DFT results

Formula  Symmetry  Functional  Volume [Å³/atom]
hexagonal nickel copper germanide NiCu6Ge  #187  DFT (PBEsol)  11.6